DFT results

At the EAM (force field) level, L12 NiAu3 in Pm-3m shows a volume of 15.6 A^3/atom.
According to LDA, Sr2GaO3H in I4mm, No. 107 has an average electron effective mass of 0.47 m_e.
At the PBEsol level, MgLaY in I4mm shows a basal-plane ρλ of 13.66 10⁻¹⁶ Ω m², a ρ0 × λ (∥ c) of 24.03 10⁻¹⁶ Ω m², a ν_VRH of 0.279, a longitudinal acoustic velocity (polycrystalline average) of 3.705 km s⁻¹, a vt (polycrystal) of 2.053 km s⁻¹ and a Debye temperature derived from elastic moduli of 219.1 K.
According to v2-sregTM, CsLiTeO4 in F-43m, No. 216 has an average electron effective mass of 0.67 m_e.